Simulation summary

formula & symmetry & method & result \\
\hline
Sr3Ir2NiO9 & P63/mmc & PBE+U & a 5.646 Å; lattice parameter c 14.15 Å \\
ordered PbS0.5Te0.5 & P4/mmm & DFT (PBE) & a 4.470 Å; lattice parameter c 6.328 Å; density 7.538 g cm⁻³; mean nearest-neighbour (NN) spacing 3.161 Å \\